La₅Sb₄Te [Immm]; r²SCAN+rVV10; total magnetic moment per atom 0.00 μB/atom
LiLa₃Ge₃ [C2/m]; r2SCAN meta-GGA; total magnetic moment per atom 0.00 μB/atom
In₂SnS [I4̄2d]; HSE06+D3; total magnetic moment per atom 0.00 μB/atom
ThSiO4 [I41/amd]; r2SCAN meta-GGA; total magnetic moment per atom 0.00 μB/atom
ilmenite-type MgTiO₃; HSE06 hybrid DFT; total magnetic moment per atom 0.00 μB/atom
Al₁₅Sn₈WO₃₂ [P1]; r2SCAN meta-GGA; total magnetic moment per atom 0.05 μB/atom
FeB-type HfSi; DFT (PBEsol); total magnetic moment per atom 0.00 μB/atom
Ba₂CoO₄ [Pnma]; HSE06 hybrid DFT; total magnetic moment per atom 0.00 μB/atom